Task: estimate the optB88-vdW//rev-vdW-DF2 result for CHOH* dissociation to COH* + H* at the (321) surface of molybdenum (remark: not checked against measurements).
Answer: energy of reaction with all species adsorbed separately -0.70 eV

Task: estimate the rev-vdW-DF2//r2SCAN+rVV10 result for the reaction [C3H7O]* + HfCp(NMe2)3 → NMe2* + [C3H7O]Hf(C5H5)(NMe2)2 (HfCp(NMe2)3 = (cyclopentadienyl)tris(dimethylamido)hafnium) at a full inhibitor layer of isopropanol (bound by iPrOH → C3H7O* + ½ H2; 3.8 per nm²) on Ru(0001) (clean surface) (in-plane cell area 1.57 nm²) (remark: not checked against measurements).
Answer: reaction energy with the products still adsorbed, referenced to the separated reactants -0.73 eV

Q: What does r2SCAN+rVV10 give for the reaction C6H6N* + H2 → aniline + H* at a full inhibitor layer of aniline (bound by aniline + OH* → C6H6N* + H2O; 4.2 per nm²) on amorphous HfO2 surface bearing 6.7 OH groups per nm² (in-plane cell area 1.19 nm²) (remark: this method missed its lab check on layers' densities and losses; one patch of a glass that a learned potential made)?
A: The reaction energy with the products still adsorbed, referenced to the separated reactants is 0.92 eV, the ΔE_rxn (separated reactants → separated products) is 1.56 eV and the product desorption energy is 0.64 eV.

Task: estimate the r2SCAN+rVV10 result for the reaction MoF6 → MoF5* + F* at a full inhibitor layer of bis(dimethylamino)dimethylsilane (bound by SiMe2(NMe2)2 → SiC4H12N* + C2H6N*; 1.3 per nm²), less one molecule per cell, on bare W(110) (1.48 nm² cell) (remark: not checked against measurements).
Answer: reaction energy with the products still adsorbed, referenced to the separated reactants -5.81 eV

Task: estimate the rev-vdW-DF2 result for NH3(a) → NH2(a) + H(a) on HfN(100)-Hf/N (remark: not checked against measurements; the program warned about an electronic state).
Answer: energy of reaction with all species adsorbed separately -0.43 eV

Q: What does rev-vdW-DF2//r2SCAN+rVV10 give for the reaction O-H* + O-SiHCl2* → (O)2SiHCl* + HCl (later ligand exchange; following O-H* + SiHCl3 → O-SiHCl2* + HCl; the grafted Si is bonded to one O of the surface) on amorphous SiO2 with 4.1 OH per nm² (1.45 nm² cell) (remark: not checked against measurements; one patch of a glass that a learned potential made)?
A: The reaction energy ΔEr to the isolated products is 0.32 eV, the reaction energy to the adsorbed products, before desorption is -0.02 eV and the E_des of the gaseous product is 0.34 eV.

Q: What does RPBE//rev-vdW-DF2 give for CH3CH2CH3(ads) → CH3CH2CH2(ads) + H(ads) on Al-terminated γ-TiAl(110) (remark: not checked against measurements)?
A: The energy of reaction with all species adsorbed separately is 0.39 eV.

Q: What does r2SCAN+rVV10//rev-vdW-DF2 give for RhCl(CO)2* dissociation to Rh(CO)2* + Cl* at the (111) surface of rhodium (remark: this method puts whole depositions too far uphill; the slab's lower magnetic state isn't used)?
A: The energy of reaction with all species adsorbed separately is -0.31 eV.

Task: estimate the RPBE//rev-vdW-DF2 result for the surface reaction CH2NC* → CHNC* + H* on the Ni-terminated δ-Ni2Si(100) surface (axes b < a < c) (remark: not checked against measurements).
Answer: energy of reaction with all species adsorbed separately 0.56 eV

Task: estimate the rev-vdW-DF2//r2SCAN+rVV10 result for the reaction O-Zr(NMe2)3* → O-Zr(NMe2)(NMeCH2)* + HNMe2 (hydrogen transfer between ligands; following O-H* + Zr(NMe2)4 → O-Zr(NMe2)3* + HNMe2; the grafted Zr is bonded to two O of the surface) on hydroxylated m-ZrO2(-111) (4.5 bridging OH nm⁻²) (in-plane supercell area 1.33 nm²) (remark: not checked against measurements).
Answer: reaction energy ΔEr to the isolated products 2.10 eV, overall reaction energy to separated products, best site found 1.96 eV, reaction energy to the adsorbed products, before desorption 0.95 eV and E_des of the gaseous product 1.15 eV

Q: What does r2SCAN+rVV10//rev-vdW-DF2 give for the reaction Ti(CH3CH(CH3)O)2* → Ti(CH3CH(CH3)O)* + CH3CH(CH3)O* on Si-terminated C54-TiSi2(111) (remark: this method puts whole depositions too far uphill)?
A: The energy of reaction with all species adsorbed separately is 0.04 eV.

Q: What does rev-vdW-DF2 give for Ni(CH2CHCH2)(a) → Ni(CH2CHCH)(a) + H(a) on NiSi(111)-Ni/Si (remark: this method puts whole depositions too far uphill)?
A: The energy of reaction with all species adsorbed separately is -0.17 eV.